Computed values

When the etch step *ZnF + *O + HF(g) + HF(g) → *ZnF-F + *O-H + HF(g), where F is shared with Zn and Zn (HF splitting its H-F bond over ZnF and O, with a second HF as the proton's relay) on fluorinated wurtzite ZnO(10-10), with 11.9 F per nm² (at a site with one Zn that starts bonded to O at 1.88, O at 1.93, O at 1.99 and F at 2.05 Å, 1.34 nm² cell) is calculated with rev-vdW-DF2//r2SCAN+rVV10 (remark: not checked against measurements; a barrierless path may exist; a higher saddle may lie on the way; the saddle covers only a later part of the step; the saddle covers only part of the step; the saddle may be that of another motion; the surface is metastable, as it has a lower form), the ΔE‡_rev (adsorbed products → TS) is -0.06 eV.
When a C atom (bonded to 3 H and Si, and to Hf of the surface) of intact adsorbed SiMe3(NHSiMe3) on fluorinated monoclinic HfO2(001), with 7.6 bridging F per nm² (coverage 0.95 per nm²) is calculated with r2SCAN ΔSCF on r2SCAN+rVV10 geometries (remark: its lab check passed, but had no case like this; one of several forms of this termination; the surface is metastable, as it has a lower form), the C 1s core-level binding energy (CLBE, from the surface's pre-adsorption vacuum level, aligned to one measured peak) is 289.56 eV.
We ran rev-vdW-DF2 on the band of the rock of CH2 bonded to C and Ru (mixed with the bend of OH bonded to two Al; twist of CH2 bonded to C and Ru; the 3rd highest in wavenumber of 3 such; one mode per cell) at the reacting site after the step Ru(dmbd)(CO)3 → Ru(dmbd)(CO)2* + CO (dmbd = 2,3-dimethylbutadiene) on hydroxylated α-Al2O3(0001), with 15.3 bridging OH per nm² (1.4 nm² cell) (remark: not checked against measurements; the product may have lower forms) and found that its infrared intensity I_⊥ (per cell, field perpendicular to the surface plane) is 7.9 km/mol.
We ran HSE06 on r2SCAN geometries on an O atom (bonded to 3 In and 1 Ga; 3.84 Å from the defect) at an O vacancy holding one H (charge -1; as H on metal; the missing O was bonded to 4 In; nearest metals In at 1.6 Å, In at 2.0 Å, In at 2.3 Å, In at 2.7 Å and In at 3.8 Å) in amorphous phase of In-Ga-Zn-O with 4:1:1 cation stoichiometry (remark: such values missed their lab check; a learned potential made the glass; it may ionize in a larger cell; metals trap two of the electrons, and in HSE06 such forms are almost never as stable as charge +1) and found that its ¹⁷O C_Q is -2.38 MHz.
We ran DD-RSH-CAM on a nickel substitutional on gallium in luzonite Ga₃AlAs₄ (space group P-43m) (ordered alloy) (remark: may be too deep; less sure for a partly filled d or f shell; this method missed its lab check) and found that its (0/-) acceptor level above the valence band is 0.03 eV and its (0/-) acceptor level below the conduction band is 1.86 eV.
When the reaction O-H* + TiCl4 → O-TiCl3* + HCl (first ligand exchange) on hydroxyl-terminated hexagonal La₂O₃(0001) with a surface OH density of 10.0 nm⁻² (surface supercell of 1.20 nm²) is calculated with RPBE//r2SCAN+rVV10 (remark: r2SCAN+rVV10 missed its lab check on barriers; other bonds change too; the path ends above the lowest product, and the step's own rise may be far lower; the products lie above the transition state; the saddle covers only part of the step), the overall energy barrier including desorption (largest rise from any state to a later one) is 0.82 eV.
We ran DFT-r2SCAN on a vanadium substitutional on aluminum in GaAl₇N₈ (gallium aluminum nitride) (space group Cm) (ordered compound, not a random alloy, Wyckoff site 4b, 4 × N at d_avg = 1.89 Å) and found that its nearest-neighbour V–N distance, charge state -1 is 2.05 Å and its V off-site displacement, q = -1 is 0.07 Å.
When an O atom (bonded to 2 In, 1 Ga and 1 Zn; 3.65 Å from the defect) at an O vacancy holding two H (charge +2; as one H on metal and a hydroxyl; the missing O was bonded to 3 In and 1 Zn; nearest metals In at 2.1 Å, In at 2.2 Å, Zn at 2.7 Å, In at 2.7 Å and Zn at 2.9 Å) in amorphous phase of In-Ga-Zn-O with 3:1:1 cation stoichiometry is calculated with DFT-r2SCAN (remark: such values missed their lab check; a learned potential made the glass), the ¹⁷O C_Q is 4.17 MHz and the EFG asymmetry parameter η is 0.43.
When a bismuth substitutional on yttrium in bixbyite Y₂O₃ (Y site type: 6 × O at mean 2.28 Å, spin polarization 0 μB at q = -2 and 1 μB at q = -3, metastable minimum used for q = -3) is calculated with DFT-r2SCAN (remark: one charge is never the lowest (negative U); one charge would lose its carrier to a band; the host also self-traps holes; such energies were too low in their lab check), the vertical emission energy for recombination of a valence band hole with the defect in charge state -3 is 3.44 eV.
We ran DFT-HSE06 on a near-interface Ga dangling bond (three N neighbours) with an extra F, Si₃N₄ on polar-face GaN (d = 0.6 Å into GaN, interface 1: Ga-polar GaN(0001)/Si₃N₄) (remark: one site in one model; the site was built around H, so may be tight; a lower structure may be missing; not checked against measurements) and found that its passivation reaction energy relative to F₂ molecules, with the Fermi level at GaN midgap (negative if exothermic) is -3.87 eV and its passivation ΔE (exothermic negative) for reaction with HF giving off 1/2 H₂, Fermi level at gap center of GaN is -0.97 eV.
We ran DFT-r2SCAN on dissolved Os in NbN (space group P-6m2) (rich limits set by the pure elements or spontaneous vacancies, ignoring other compounds) (remark: this method missed its lab check; may not be converged with the cell's size; this route is in doubt) and found that its equilibrium activation energy for diffusion by the N vacancy mechanism, relative to its most stable site (Nb-rich limit) is 7.18 eV and its equilibrium activation energy for diffusion by the N vacancy mechanism, relative to its most stable site (N-rich limit) is 15.15 eV.
We ran DFT-HSE06 on interstitial F in ZrSiO4 (space group I41/amd) (remark: a lower state may be missing; a further charge may be stable; this method missed its lab check) and found that its lowest value of q among the stable charge states is -1 e.
When Ti-for-Al substitution at the Σ5 (210)[001] symmetric tilt grain boundary in RuAl of CsCl type (A = 1.19 nm² per solute) is calculated with DFT-r2SCAN (remark: not checked against measurements), the ΔE_seg for the lowest-energy segregation site, bulk RuAl substitutional reference (negative = attractive) is 0.00 eV.
When the sulfur-oxygen pair (S_O–Oᵢ) in quartz (SiO₂) (space group P3₂21) (charge -1, spin 1/2, about C1 symmetry, nucleus: S with 1 Si at 2.09 Å and 1 O at 2.40 Å, part of the defect and with the most spin) is calculated with DD-PBE0 on HSE06 geometries (remark: this charge is never the stable one; the isotropic part lacks core polarization), the ³³S Fermi contact hyperfine coupling is 11.9 MHz and the dipolar part T of the ³³S hyperfine tensor (A∥ = A_iso + 2T) is 78.7 MHz.
When the sulfur-vacancy pair (S_N–V_Ga) in GaN (gallium nitride) (total spin moment of 3 μB in the +1 charge state and 2 μB in the 0 charge state, with a metastable structure in the 0 charge state) is calculated with HISS (remark: the spin is unsure; this method missed its lab check), the (+/0) donor level above the valence band is 1.61 eV and the (+/0) donor level below the conduction band is 2.45 eV.
When interstitial H in amorphous In-Zn-O with an In/Zn atomic ratio of 1/3 is calculated with HSE06 (relaxed in HSE06) (remark: a learned potential made the glass; not checked against measurements), the inter-site standard deviation of the lowest single-step proton migration barrier between O atoms, charge +1 is 0.18 eV.
When tetragonal (P42/nmc) HfO2 with Lu on 6.25% of the cation sites and compensating vacancies on 1.56% of the O sites (clamped to the polar phase's (001) plane at -2% biaxial strain, in its own lowest orientation, one quasi-random Hf30Lu2O63 cell) is calculated with r2SCAN+rVV10, the density ρ is 10.790 g/cm3 and the effective frequency of the polar lattice vibrations is 217 cm⁻¹.
When cyclo[C(CH2)CHCHCHCH] adsorbed on Al-terminated D023-ZrAl3(110) is calculated with rev-vdW-DF2, the d_min(C–Al), adsorbate C to surface Al is 2.11 Å and the longest intra-adsorbate C-C bond length is 1.50 Å.
We ran transition-state theory on r2SCAN+rVV10 on the reaction Nb-O + CH3OH → Nb-OCH3 + H-O of one molecule with one Nb-O bond in Nb₂O₅ (amorphous) (attack on Nb bonded to 6 O, cleaving one typical 2.15 Å bond to O that links 3 Nb, at 118° and 131° to that bond) (remark: not checked against measurements; a learned potential made the glass; other bonds change too; may be several orders of magnitude too high; the search is unsure in glasses with a metal; includes the molecule's move from another atom, where it may react more easily; the attacked bond doesn't fully break; no tunnelling or back reaction) and found that its log10 of the rate constant in s⁻¹ from the pre-reaction complex at 25 °C is -10.9.
We ran DFT-r2SCAN on an ordered alloy with Te on 1 of 8 P sites in InP (space group F-43m) (neutral In8P7Te cell of symmetry F-43m, in tension along [111], other stresses relaxed) and found that its lateral strain ε_lat parallel to [1-10] at 1% axial extension is -0.3 %, its lateral strain ε_lat parallel to [1-10] at 2.5% axial extension is -0.7 %, its lateral strain ε_lat parallel to [1-10] at 5% axial extension is -1.3 %, its lateral strain ε_lat parallel to [1-10] at 7.5% axial extension is -1.9 %, its lateral strain ε_lat parallel to [1-10] at 10% axial extension is -2.3 % and its lateral strain ε_lat parallel to [1-10] at 12.5% axial extension is -2.6 %.
When a single Co adatom on monolayer h-BN under 3% of biaxial tension is calculated with r2SCAN+rVV10, the distance to the closest B atom at the energetically most favorable site is 2.32 Å, the height h at the preferred adsorption site, above the top atom of the clean surface is 1.77 Å, the Bader partial charge at the energetically preferred site is 0.14 e and the magnitude of the adatom's Hirshfeld magnetic moment (spin only) at the lowest-energy site is 2.78 Bohr magnetons.
We ran DD-RSH-CAM on a cerium substitutional on molybdenum in 3R-MoS₂ (remark: a further charge may be stable; not checked against measurements) and found that its lowest value of q among the stable charge states is -2 e.
We ran DD-RSH-CAM on a tungsten substitutional on gallium in GaAl₃P₄ (gallium aluminum phosphide) (space group P-43m) (ordered alloy) and found that its highest stable defect charge state is 1 e and its lowest value of q among the stable charge states is -1 e.
We ran DFT-r2SCAN on IrSi (space group Pnma) (MnP-type structure, axes b < a < c, in tension along [010], other stresses relaxed) and found that its separation of the iridium–silicon neighbours most extended by the load at 0% applied tensile strain is 2.554 Å, its separation of the iridium–silicon neighbours most extended by the load at 1% applied tensile strain is 2.558 Å, its separation of the iridium–silicon neighbours most extended by the load at 2.5% applied tensile strain is 2.568 Å, its separation of the iridium–silicon neighbours most extended by the load at 5% applied tensile strain is 2.587 Å, its separation of the iridium–silicon neighbours most extended by the load at 7.5% applied tensile strain is 2.606 Å and its separation of the iridium–silicon neighbours most extended by the load at 10% applied tensile strain is 2.624 Å.